First-principles data

Within HSE06, CuBSSe (No. 9) (at 8 gigapascals) is found to have an a-axis lattice constant of 7.175 Å, a b-axis length of 7.172 Å, a unit cell dimension c of 5.690 Å, a volumetric mass density of 5.308 g/cm3, a nearest-neighbor distance averaged over all atoms of 2.016 Å and a shortest Se–neighbor distance in the first coordination shell of 2.036 Å. Ga₄Al₃Sb₃As₄ (No. 44) was studied in r2SCAN, where its calculated band gap Eg equals 0.69 eV.